Computed values

the gas-phase dissociative electron attachment e⁻ + RhCp(PMe3) → RhCp⁻ + PMe3 was studied in B2GP-PLYP-D3(BJ)//ωB97X-D3(BJ) (remark: not checked against measurements; a ground state's spin is unsure), where its 0 K thermochemical limit for the reaction equals 1.52 eV.

Within ωB97M-V//ωB97X-D3(BJ), gaseous AlCl3(SMe2) (name: trichloro(dimethyl sulfide)aluminium) is found to have a ΔE for relaxation of the cation from the neutral geometry to a weakly bound fragment complex of -1.16 eV.

The point defect B_O in ordered Hf0.5Zr0.5O2 (P-1) (ordered alloy, Wyckoff position 2i with 1 Hf, 2 Zr and 1 O neighbors at an average distance of 2.20 Å) was studied in r2SCAN with HSE06 band edges (remark: a charge may not be stable; the host's gap may be too narrow), where its ε(+1/0) − Ev equals 4.37 eV, its donor ionization energy (+1/0) equals 1.01 eV, its acceptor ionization energy (0/-1) equals 4.43 eV and its Ec − ε(0/-1) equals 0.94 eV.

Within HSE06 on r2SCAN geometries, an In atom (bonded to 6 O; 3.63 Å from the defect) at an O vacancy holding one H (charge -1; as H on metal; the missing O was bonded to 1 In and 2 Ga; nearest metals Ga at 2.0 Å, In at 2.1 Å, Ga at 2.2 Å, Ga at 2.6 Å and Ga at 3.4 Å) in amorphous indium gallium zinc oxide with an atomic ratio of In:Ga:Zn = 2:3:1 (remark: such values missed their lab check, which had only other elements; a learned potential made the glass; it may ionize in a larger cell; metals trap two of the electrons, and in HSE06 such forms are almost never as stable as charge +1) is found to have a ¹¹⁵In quadrupolar coupling constant C_Q of -111 MHz.

The reaction Si-O + H2 → Si-H + H-O of one molecule with one Si-O bond in Si32C16O48H32 model of organosilicate glass (SiCOH) in which one bridge in four is CH2 (initial state with the molecule next to one representative site: d(Si–O) = 1.63 Å, ∠Si–O–Si = 128°, attacked Si neighbors 4 O, leaving O neighbors 2 Si) was studied in r2SCAN+rVV10 (remark: the glass is a bond-switching model), where its Bader atomic charge Q of the attacked silicon centre equals 3.26 e, its Bader charge of the leaving oxygen equals -1.64 e, its Bader charge of the molecule's attacking hydrogen equals -0.01 e and its partial charge (Bader) on the transferred H equals 0.02 e.

Within transition-state theory on ωB97M(2)//PBE0-D3(BJ), the gas-phase reaction Mg(EtCp)2 + NH3 → Mg(EtCp)(NH2) + EtCpH (remark: not checked against measurements; the saddle lies below the separated products; the barrier from the reactants' complex may be much higher) is found to have a log10 k_eff (s⁻¹) per molecule at 100 Pa co-reactant pressure and 200 °C of -5.5, a log10 k_eff (s⁻¹) per molecule at 100 Pa co-reactant pressure and 300 °C of -4.0 and a log10 k_eff (s⁻¹) per molecule at 100 Pa co-reactant pressure and 400 °C of -3.0.

e + Rh(NH2)(OAc)2 → NH2 + Rh(OAc)2+ + 2e (dissociative ionization, gas phase) was studied in r2SCAN-D4//ωB97X-D3(BJ) (remark: not checked against measurements; a ground state's spin is unsure), where its 0 K thermochemical limit for the reaction equals 10.36 eV.

Within HSE06 on r2SCAN geometries, an O atom (bonded to 2 In, 1 Ga and 1 Zn at 1.83 to 2.27 Å) in amorphous indium gallium zinc oxide with an atomic ratio of In:Ga:Zn = 4:1:1 (defect-free quenched configuration #1) (remark: such values missed their lab check; a learned potential made the glass; the sign means little, as η is near 1) is found to have a nuclear quadrupole coupling constant C_Q of ¹⁷O of -3.01 MHz.

An O atom (bonded to 2 In and 1 Ga; 3.49 Å from the defect) at an O vacancy holding one H (charge -1; as H on metal; the missing O was bonded to 3 In and 1 Ga; nearest metals In at 1.6 Å, In at 1.8 Å, In at 2.2 Å, Zn at 3.5 Å and Ga at 3.6 Å) in InGaZnO4 in the amorphous phase was studied in r²SCAN (remark: not checked against measurements; a learned potential made the glass; metals trap two of the electrons, and in HSE06 such forms are almost never as stable as charge +1; without the cell's charged background, about 0.2 eV higher per unit of positive charge; with the core hole its sign may differ), where its initial-state O 1s binding energy relative to the average for oxygen in the defect-free film equals -0.17 eV and its ΔEB(O 1s, initial state) with respect to the same site in the defect-free cell equals -0.02 eV.

The point defect Si_N in beta-N4Si3 (charge +2, spin 1/2, on the N site with 3 Si at a mean 1.73 Å, about C1 symmetry, nucleus: N with 3 Si at 1.68 to 1.75 Å, 3.03 Å from the atom with the most spin) was studied in DD-PBE0 on HSE06 geometries, where its a_iso(¹⁴N) equals 17.8 MHz, its dipolar hyperfine coupling T of ¹⁴N (A∥ = A_iso + 2T) equals 5.15 MHz, its ¹⁴N quadrupole coupling constant e²qQ/h equals -1.70 MHz and its spin density integrated over the atom's Voronoi cell equals 0.094 electrons.

Within transition-state theory on HSE06-D3(BJ)//r2SCAN+rVV10, the reaction O-H* + MoCl5 → O-MoCl4* + HCl at a full inhibitor layer of (dimethylamino)trimethylsilane (bound by SiMe3(NMe2) + H* → SiC3H9* + C2H7N; 3.0 per nm²) on hydroxylated m-ZrO2(-111) surface (4.5 bridging OH/nm²) (10 Pa gas pressure, 1.33 nm² cell) (remark: not checked against measurements; from a constrained structure, not a true saddle; with estimated vibrations) is found to have a log10 of the first-order rate constant for reaction of the adsorbed species, in s⁻¹, at 400 °C of -3.9.

The reaction Zr* + 4 F* + 2 CH4(g) → Zr vacancy + ZrF2(CH3)2(g) + 2 HF(g) at a top Zr atom (originally bonded to 6 F) on beta-ZrF4 (100) (1.54 nm² slab cell) was studied in HSE06-D3(BJ)//r2SCAN+rVV10 (remark: r2SCAN+rVV10 missed its lab check on which materials etch), where its ΔE_overall per atom removed equals 7.72 eV.

the dissociation of gaseous WO3⁺ into WO2 and O⁺ was studied in ωB97M-V//ωB97X-D3(BJ) (remark: not checked against measurements; spin-contaminated), where its dissociation energy at 0 K equals 8.76 eV.

the reaction NH* + O* → OH* + N* on Ru(10-11) was studied in harmonic transition-state theory on r2SCAN+rVV10//rev-vdW-DF2 (remark: the same calculation in rev-vdW-DF2 missed its lab check on barriers), where its common logarithm of the rate constant of the forward reaction in s⁻¹ per site, at 200 °C and unit coverages equals -1.7, its common logarithm of the rate constant of the forward reaction in s⁻¹ per site, at 300 °C and unit coverages equals 0.9, its common logarithm of the rate constant of the forward reaction in s⁻¹ per site, at 400 °C and unit coverages equals 2.7 and its lg(k_rev/s⁻¹) at 300 °C, site-normalised, unit coverages equals 4.7.

Within LDA, Y-doped polar orthorhombic HfO2 (Pca2₁) with Y on 6.25% of cation sites and charge-compensating vacancies on 1.56% of O sites (film orientation (111), +3% biaxial strain, Hf30Y2O63 simulation cell, one quasi-random structure) (remark: not checked against measurements) is found to have a ⟨ε^S⟩, static relative permittivity of 26.6, an ε⊥ (static, normal to the film plane, fixed strain) of 24.7, a mean high-frequency relative permittivity of 5.07, a clamped static relative permittivity along a (long axis) of 21.2, a static dielectric constant along b at fixed strain of 28.2 and a static k value along the polar c axis at fixed strain of 30.5.

Within r²SCAN, the CsCl-type RuAl(110) / about 5 Å of melt-quenched TiN / CsCl-type RuAl(110) junction (the lowest in energy of 3 small samples, listed from the bottom up, close-packed rows parallel) (remark: a learned potential made the glass; the film has reacted with the leads) is found to have a bottom RuAl net charge per area (Bader partitioning) of -1.3 e/nm², a total Bader net charge of the TiN divided by cross-sectional area of 2.0 e/nm² and a net Bader charge per unit area of the upper RuAl of -0.7 e/nm².

Within r²SCAN, the point defect Ag_Si in 4H-CSi (lattice site of multiplicity 2 and Wyckoff letter b, bonded to 4 C, bond lengths averaging 1.89 Å) (remark: this charge state isn't settled) is found to have a QTAIM charge of the Ag atom with the defect in the +2 charge state of 0.52 e and a QTAIM charge of the Ag atom with the defect in the +1 charge state of 0.48 e.

Within PBE0-D3(BJ)//ωB97X-D3(BJ), e + ZrO(OH)2 → OH + ZrO(OH)+ + 2e (dissociative ionization, gas phase) (remark: not checked against measurements) is found to have a 0 K thermochemical limit for the reaction of 11.79 eV.

Within r2SCAN+rVV10, a shorted capacitor of tetragonal (P4mm) BaTiO3 (001) between Ir(001) electrodes (16 cation planes thick, ending in TiO2 below and BaO above, fcc Ir strained to fit the film, abrupt single-domain model, polarized away from the top interface, at the interface that the polarization points toward) (remark: not checked against measurements) is found to have an areal density of O(film)–Ir(electrode) contacts of 12.7 per nm², a smallest interatomic separation between film-side O and electrode-side Ir of 2.06 Å, a mean interfacial bond length between film O and electrode Ir of 2.06 Å, an areal density of Ti(film)–Ir(electrode) contacts of 25.4 per nm², a smallest interatomic separation between film-side Ti and electrode-side Ir of 2.77 Å and a mean interfacial bond length between film Ti and electrode Ir of 2.78 Å.

The point defect C_F in α-AlF3 was studied in HSE06, where its zero-phonon line for electron capture in charge state +1 equals 5.51 eV, its lattice relaxation energy for electron capture by the +1 charge state equals 2.56 eV, its avg. phonon energy (e⁻ capture at q = +1) equals 76 meV, its classical nonradiative multiphonon (NMP) barrier for electron capture in charge state +1 equals 0.85 eV, its vertical emission energy for radiative electron capture by the +1 state equals 2.95 eV and its emission bandwidth at room temperature for electron capture by a center of charge +1 equals 1.10 eV.

Within HSE06 on r2SCAN+rVV10 geometries, a 5-layer stack of BN in Ab Ca Bc Cb Ba stacking (site letters run upward through the stack, cations lowercase and anions uppercase) (remark: not checked against measurements) is found to have an energy of the conduction band bottom at M with the top-side vacuum level set to zero of -0.969 eV, a share of the CBM partial charge density in layer 1 from the bottom of 28 %, a share of the CBM partial charge density in layer 2 from the bottom of 34 %, a share of the CBM partial charge density in layer 3 from the bottom of 26 %, a share of the CBM partial charge density in layer 4 from the bottom of 10 % and a share of the CBM partial charge density in layer 5 from the bottom of 2 %.

WCl6 on the 0.25 ML fcc-O (2×2) precovered Ir(111) surface (coverage 0.98 per nm², reacted: split into WCl5 (on Ir and O) and Cl (on Ir), 1 W-Cl bond opened) was studied in vdW-DF2 (remark: not checked against measurements; other products may be lower), where its reactive adsorption energy from the gas (negative if exothermic) equals -2.66 eV.

a wurtzite ZnO(0001) capacitor with Ru(0001) electrodes under short-circuit boundary conditions (8 cation planes thick, hcp Ru strained to fit the film, abrupt single-domain model, planes counted from the interface that the polarization points away from) was studied in r2SCAN+rVV10 (remark: not checked against measurements), where its out-of-plane polar cation–anion displacement δz in cation plane 1 equals 0.65 Å, its out-of-plane polar cation–anion displacement δz in cation plane 2 equals 0.65 Å, its out-of-plane polar cation–anion displacement δz in cation plane 3 equals 0.65 Å, its out-of-plane polar cation–anion displacement δz in cation plane 4 equals 0.65 Å, its out-of-plane polar cation–anion displacement δz in cation plane 5 equals 0.64 Å and its out-of-plane polar cation–anion displacement δz in cation plane 6 equals 0.65 Å.

Within r2SCAN+rVV10, silicon-doped Hf0.5Zr0.5O2 in the polar Pca2_1 phase, Si on 6.25% of cation sites (film orientation (001), -2% biaxial strain, Hf15Zr15Si2O64 simulation cell, one quasi-random structure) is found to have a density of 8.162 g/cm^3 and an effective frequency of the polar phonons of 305 1/cm.